Simulation summary

Formula; Method; d_TS(C-H), breaking bond [Å]; H–O distance in the transition state, forming bond [Å]; Imaginary frequency of the transition state (magnitude, rigid slab) [1/cm]; q_Bader(ads) at the TS [e]; ZPE difference between transition state and initial state [eV]
the reaction CHCHCCH* + O* → CHCHCC* + OH* on Ru(10-15); rev-vdW-DF2; 1.42; 1.22; 1440; -1.50; -0.12